Cs2Sr2AsBi (P4mm), neutral As vacancy, 24-atom cell; hybrid DFT (HSE06) (remark: doubtful); calculated largest gap near EF 0.654 eV
Au2Tl2ThTe4 (C2/m), point defect Zn_Tl, 1 out of 8; hybrid DFT (HSE06); calculated largest gap near EF 0.778 eV; calculated electronic gap between occupied and empty levels 0.000 eV
rhombohedral KNbO3 (R3m), Li substituting for Nb, 1 in 7; DFT (r2SCAN); calculated largest gap near EF 3.100 eV; calculated electronic gap between occupied and empty levels 0.000 eV
Ca5P3H (P63/mcm), neutral point defect Va_H, simulation box of 36 atoms; hybrid DFT (HSE06); calculated largest gap near EF 1.049 eV; calculated electronic gap between occupied and empty levels 1.049 eV; net spin magnetisation per cell 1 μ_B; maximum local spin moment 0.032 μ_B